DFT results

DFT-PBE run on HfTa3Nb2N6 (Cm) (remark: doubtful: the cell and its end members may not have kept one structure) finished: mixing energy relative to HfNb5N6 and HfTa5N6 in the C2/m structure = -12.73 meV per atom
DFT-r2SCAN run on HfTa4NbN6 (Cm) (remark: doubtful: it includes the strain energy of another functional's geometry) finished: mixing energy relative to HfNb5N6 and HfTa5N6 in the C2/m structure = -11.69 meV per atom